Compound & Space group & System & Method & Result \\
\hline
tetragonal VIr$_{2}$Zn & P4/mmm & -2% biaxial strain in the (001) plane & r²SCAN & a-axis length 2.769 Å; c lattice constant 7.051 Å; density ρ 15.38 g/cc; average nearest-neighbor distance ⟨d$_{NN}$⟩ 2.613 Å; shortest Ir nearest-neighbour distance 2.591 Å; distance from iridium to the furthest atom in its first coordination sphere 2.769 Å \\
triclinic Ti$_{4}$CoIrAl$_{4}$ & P$\bar{1}$ & - & r²SCAN & mean Ir–neighbor distance (8 nearest neighbors) 2.623 Å \\
Ti6O & P-31m & +1% uniaxial strain along [11-20] & PBEsol+DMFT & max. long-lived d moment (PM state) 0.139 μ_B; largest instantaneous d-electron local moment 1.652 μ_B; effective mass enhancement 1.253 \\
monoclinic InGa$_{2}$P$_{3}$ & C2/m & - & HSE06 & calculated band gap 1.20 eV \\